Simulation summary

MoW3S7Te (P3m1), Cl substituting for S (site 2 of 7), 1 out of 28 by revPBE0 (remark: doubtful: the moment doesn't fit the electron count, so bands are partly filled on this k-mesh) => calculated largest energy gap near the Fermi level 0.268 eV, calculated energy gap between occupied and unoccupied states 0.000 eV, net spin magnetic moment per cell 0.500 Bohr magnetons, highest spin magnetic moment among all atomic sites 0.224 Bohr magnetons
Mg5CaSe6 (C2/m) by LDA => calculated largest energy gap near the Fermi level 1.902 eV, calculated energy gap between occupied and unoccupied states 1.902 eV
Ga7P4As2Sb (R3m), Mg substituting for Ga (site 3 of 7), 1 out of 21 by HSE06 => calculated largest energy gap near the Fermi level 0.567 eV, calculated energy gap between occupied and unoccupied states 0.000 eV
NbTaO5 (C2), neutral O vacancy (site 1 of 6), 28-atom simulation cell by GW (G0W0@r2SCAN) => calculated largest energy gap near the Fermi level 2.419 eV, calculated energy gap between occupied and unoccupied states 1.380 eV